We ran r²SCAN on monoclinic GaAu2Ba8 in No. 8 and found that its field gradient Vzz (Au) is -16.6 ×10²¹ V/m², its field gradient's asymmetry (Au) is 0.47, its quadrupole coupling size (Au) is 220 MHz, its highest NQR line (Au) is 114 MHz, its field gradient Vzz (Ga) is 2.65 ×10²¹ V/m² and its field gradient's asymmetry (Ga) is 0.47. We ran r²SCAN on cubic NiSr2O4 in No. 227 and found that its spin wave stiffness is 45 meV Å² and its exchange stiffness is 0.67 pJ/m. We ran HSE on a C-on-O substitution in amorphous Ge33.33O66.67 (at.%) (mean value for the sites sampled) (remark: this method missed its lab check; a learned potential made the glass; only 3 of 6 sites gave a value) and found that its vertical level above valence band (charge +1 to 0) is 5.10 eV and its vertical level below conduction band (charge +1 to 0) is 0.15 eV. When hexagonal GaIr2Mg3Y3 in No. 189 is calculated with r²SCAN, the field gradient Vzz (Ir) is 13.2 ×10²¹ V/m², the field gradient's asymmetry (Ir) is 0.00, the quadrupole coupling size (Ir) is 261 MHz and the highest NQR line (Ir) is 130 MHz. When tetragonal IrRhYGe2 in No. 119 is calculated with r²SCAN, the field gradient Vzz (Ir) is -3.43 ×10²¹ V/m² and the field gradient's asymmetry (Ir) is 0.00. When orthorhombic Ir2CrTi3 in No. 65 is calculated with r²SCAN, the field gradient Vzz (Ir) is 14.2 ×10²¹ V/m² and the field gradient's asymmetry (Ir) is 0.08. When CrPdAl2 in P4/mmm is calculated with r2SCAN with spin–orbit coupling, the orbital moments (spins along c, Cr) is -0.002 μB and the orbital moments (spins along a, Cr) is -0.008 μB. We ran r2SCAN with spin–orbit coupling on tetragonal ZnCdMg6O8 in No. 123 and found that its undoped conductivity over relaxation time (900 K) is 1.8e-05 ×10¹⁸ per Ω m s. When P63/mcm Ti5Si3(10-11) on R-3m CuRhO2(10-14) is calculated with r2SCAN+rVV10 (remark: this method failed a lab check: work of separation), the work of separation is 5.69 J/m². When monoclinic Ir2CoLa6 in No. 14 is calculated with r²SCAN, the quadrupole coupling size (Ir) is 457 MHz and the highest NQR line (Ir) is 228 MHz. When holes in Sr2ZnHfS5 in Cmc21 is calculated with HSE06 with spin–orbit coupling, the Seebeck coefficient at 300 K (doping 1e+21 per cm³) is 46 μV/K. When orthorhombic Al4HfSc3 in No. 51 is calculated with r²SCAN, the field gradient Vzz (Hf) is 5.98 ×10²¹ V/m², the field gradient's asymmetry (Hf) is 0.31, the quadrupole coupling size (Hf) is 487 MHz and the highest NQR line (Hf) is 103 MHz.